Computed values

Within HISS, the (010) monoclinic Sn4Au4Cu3Ag surface [C2/m, #12] (19.6 Å thick layer) is found to have a work function φ of 4.73 eV.
Within r²SCAN+SOC, the (110) tetragonal CuZr4Sc surface [P4/mmm, #123] (8.9 Å thick layer) is found to have a work function φ of 3.56 eV.
Within BLYP, the (10-10) surface of MnHfSb2 [P-3m1] (13.7 Å film) is found to have a work function φ of 4.22 eV.
the (001) rock salt gallium monotelluride surface [Fm-3m, #225] (17.4 Å thick layer) was studied in SCAN, where its work function φ equals 4.65 eV.
Within LDA, the (10-10) surface of Sc6IrAs2 [P-62m] (6.3 Å film) is found to have a work function φ of 2.70 eV.
Within HISS, a (100) film of Ti2Nb3Ru5 (about 13 Å thick ({211} on the underlying cubic axes), with Ni for the outermost Ru) is found to have a work function φ of 3.85 eV.
Within r2SCAN, the (11-20) surface of RhCo5Ni [R3m] (3.8 Å film) is found to have a work function φ of 4.33 eV.
Within rev-vdW-DF2, a (001) film of Fe2Pd6Ag (about 8 Å thick (on the ordered crystal's own axes)) is found to have a work function φ of 4.60 eV.